Calculated properties

ZrGeO4(101) surface (space group I41/a, No. 88) by DFT-r2SCAN (remark: about 1.4 eV more on a face of like energy) -> E_vac − E_VBM (semilocal DFT) 6.80 eV, electron affinity (semilocal DFT) 2.20 eV